With r2SCAN + T-matrix and Boltzmann transport, we obtain for Pb substituting for Si in 3C-CSi [F-43m, no. 216] (charge state q = 0) (remark: this method missed its lab check; rough, as it's largely extrapolated to long waves) a lattice thermal conductivity at 300 K (1e21 defects/cm³) of 47.0 W/(m K).

Calculations on Cu substituting for Al in alpha-Al2O3 (q = -2, Cu relaxed off-site, no electron–phonon scattering, defect density 1e20 cm⁻³, isotropic average) with PBEsol (partly with r2SCAN force constants) + T-matrix and Boltzmann transport (remark: the same calculation in r2SCAN missed its lab check on dopants that give free carriers; may not be converged in the phonon mesh) yield a lattice thermal conductivity at 300 K (with only the defect's mass change) of 32.7 W/(m K).